Computed values

* NbCo2Cu (Fm-3m, #225): HSE (remark: doubtful: a missing or small moment may come from starting with too little spin, or none; without LO-TO splitting) highest zone-center phonon frequency 255 cm-1
* SiSe2F5 (C2/m, #12), +1.5% shear strain between [100] and [010]: HSE06+D3(BJ) (remark: without LO-TO splitting) highest zone-center phonon frequency 836 cm-1
* Sn4AsSbBr2 (P2/m, #10): GGA-PBEsol (remark: without LO-TO splitting) highest zone-center phonon frequency 148 cm-1
* Ti3C (R-3c): GGA-PBEsol (remark: without LO-TO splitting) highest zone-center phonon frequency 632 cm-1
* SrMgAu2Sn2 (P-3m1, #164), on the lattice of SrMgAu2Ga2: r²SCAN (remark: without LO-TO splitting) highest zone-center phonon frequency 236 cm-1
* MgCuIn (F-43m, #216): r²SCAN (remark: without LO-TO splitting) highest zone-center phonon frequency 224 cm-1
* In3Ga2P2As3 (C2): r²SCAN (remark: without LO-TO splitting) highest zone-center phonon frequency 344 cm-1
* RhCu5 (P4/mmm, #123): HSE (remark: without LO-TO splitting) highest zone-center phonon frequency 243 cm-1